Cs3TlTe4 (space group Immm); r²SCAN+rVV10; electron effective mass along the b axis: 0.13 m0; me*[100]: 2.0 m0
Y2Sc3Rh2 (space group C2/m); DFT (r2SCAN); electron occupation of the 4d subshell per yttrium atom: 2.1; occupied Y 4d band center relative to the Fermi level: -1.62 eV; electron occupation of the 3d subshell per scandium atom: 1.7; occupied Sc 3d band center relative to the Fermi level: -1.75 eV; electron occupation of the 4d subshell per rhodium atom: 8.5; occupied Rh 4d band center relative to the Fermi level: -2.84 eV
SrMg2Zn2Si2 (space group R-3m); DFT (r2SCAN); ħω_p (intraband, unscreened): 4.96 eV; minimum unscreened plasma energy over polarizations: 2.35 eV; lowest-energy plasmon: 12.80 eV; solar absorptance αs (opaque): 45 %; daylight transmission at 10 nm thickness: 22 %; width of the photon-energy range with hyperbolic dispersion: 0.00 eV
C15H12Ag2N4O6S (space group P-1); r²SCAN+rVV10; NN C–H separation: 1.08 angstrom; NN O–N separation: 1.24 angstrom; NN C–N separation: 1.32 angstrom; C–C nearest-neighbor distance: 1.37 angstrom; NN C–S separation: 1.78 angstrom; NN Ag–N separation: 2.27 angstrom